a-InGaZnO4 (low density, 5.24 g/cc), Zn atom (bonded to 4 O at 1.90 to 2.22 Å), non-defective cell, melt-quench realization 7 by HSE06 on r²SCAN geometries (remark: such values missed their lab check; a learned potential made the glass) → quadrupole coupling C_Q of ⁶⁷Zn 30.9 MHz